Calculated properties

LDA gives Gd-doped wurtzite GaN with Gd on 50% of cation sites (fully relaxed, single Ga24Gd24N48 SQS, single domain) (remark: the same calculation in r2SCAN+rVV10 missed its lab check) a d33,f with in-plane substrate clamping, along c of 13.40 pm/V.
r2SCAN+rVV10 predicts that polar o-ZrO2 co-doped on the cation sublattice with Gd (12.5%) and Ta (12.5%) (unstressed, one Zr24Gd4Ta4O64 special quasi-random structure, single-domain, long axis labelled 1, positive 3 along the polarization relative to the fluorite parent phase) (remark: not checked against measurements) has a d33,f with in-plane substrate clamping, along c of -6.30 pm/V.
r²SCAN predicts that Hf0.5Zr0.5O2 (polar orthorhombic Pca2₁) doped with Ca on 3.12% of the cation sublattice and charge-balanced by vacancies on 1.56% of O sites ((111) film, -1% biaxial strain, Zr16Hf15CaO63 SQS cell, single domain, axis 1 = long axis, axis 3 ∥ P (fluorite reference)) (remark: not checked against measurements) has an effective piezoelectric coefficient d33,f of a clamped film along the film normal of -3.08 pm/V.
r²SCAN gives wurtzite GaN with Sc on 33.3% of the cation sites ((0001) film at 0% biaxial strain, one quasi-random Ga32Sc16N48 cell, single domain) (remark: the same calculation in r2SCAN+rVV10 missed its lab check) an effective piezoelectric coefficient d33,f of a clamped film along the film normal of 6.95 pm/V.
GGA-PBEsol gives wurtzite AlN with O on 6.25% of the anion sites and compensating vacancies on 2.08% of the cation sites ((0001) film at +2% biaxial strain, Al47N45O3 cell, single domain) (remark: the same calculation in r2SCAN+rVV10 missed its lab check) an effective piezoelectric coefficient d33,f of a clamped film along the film normal of 7.18 pm/V.
r²SCAN predicts that La-doped wurtzite GaN with La on 16.7% of cation sites (single-domain (0001) epitaxial film, -3% biaxial strain, alloy modeled by one Ga40La8N48 SQS) (remark: the same calculation in r2SCAN+rVV10 missed its lab check) has an effective piezoelectric coefficient d33,f of a clamped film along the film normal of 1.29 pm/V.
r2SCAN+rVV10 predicts that Ge-doped polar orthorhombic Hf0.5Zr0.5O2 (Pca2₁) with Ge on 6.25% of cation sites ((001) film, -2% biaxial strain, Hf15Zr15Ge2O64 SQS cell, single domain, axis 1 = long axis, axis 3 ∥ P (fluorite reference)) (remark: not checked against measurements) has an effective piezoelectric coefficient d33,f of a clamped film along the film normal of -2.75 pm/V.
r²SCAN predicts that HfO2 (polar orthorhombic Pca2₁) doped with Y on 6.25% of the cation sublattice and charge-balanced by vacancies on 1.56% of O sites ((111) film, -2% biaxial strain, Hf30Y2O63 SQS cell, single domain, axis 1 = long axis, axis 3 ∥ P (fluorite reference)) (remark: not checked against measurements) has an effective piezoelectric coefficient d33,f of a clamped film along the film normal of -3.09 pm/V.
r²SCAN predicts that polar o-ZrO2 co-doped on the cation sublattice with La (6.25%) and Ta (6.25%) ((001) film, +2% biaxial strain, Zr28La2Ta2O64 SQS cell, single domain, axis 1 = long axis, axis 3 ∥ P (fluorite reference)) (remark: not checked against measurements) has an effective piezoelectric coefficient d33,f of a clamped film along the film normal of -10.31 pm/V.
r2SCAN+rVV10 predicts that wurtzite-type AlN with calcium substituted on 16.7% and zirconium on 16.7% of the cation sites (single-domain (0001) epitaxial film, -1% biaxial strain, alloy modeled by one Al32Ca8Zr8N48 SQS) (remark: this method missed its lab check) has an effective piezoelectric coefficient d33,f of a clamped film along the film normal of 6.69 pm/V.
LDA predicts that wurtzite-type GaN with magnesium substituted on 16.7% and hafnium on 16.7% of the cation sites (single-domain (0001) epitaxial film, +2% biaxial strain, alloy modeled by one Ga32Mg8Hf8N48 SQS) (remark: the same calculation in r2SCAN+rVV10 missed its lab check) has an effective piezoelectric coefficient d33,f of a clamped film along the film normal of 12.15 pm/V.
GGA-PBEsol predicts that polar orthorhombic (Pca21) Hf0.5Zr0.5O2 ((011) film, 0% biaxial strain, Hf16Zr16O64 SQS cell, single domain, axis 1 = long axis, axis 3 ∥ P (fluorite reference)) (remark: not checked against measurements) has an effective piezoelectric coefficient d33,f of a clamped film along the film normal of -1.71 pm/V.
r²SCAN gives Ti-doped polar orthorhombic HfO2 (Pca2₁) with Ti on 6.25% of cation sites ((001) film, 0% biaxial strain, Hf30Ti2O64 SQS cell, single domain, axis 1 = long axis, axis 3 ∥ P (fluorite reference)) (remark: not checked against measurements) an effective piezoelectric coefficient d33,f of a clamped film along the film normal of -4.19 pm/V.
LDA gives Ti-doped polar orthorhombic Hf0.5Zr0.5O2 (Pca2₁) with Ti on 6.25% of cation sites ((001) film, +1% biaxial strain, Hf15Zr15Ti2O64 SQS cell, single domain, axis 1 = long axis, axis 3 ∥ P (fluorite reference)) (remark: not checked against measurements) an effective piezoelectric coefficient d33,f of a clamped film along the film normal of -6.01 pm/V.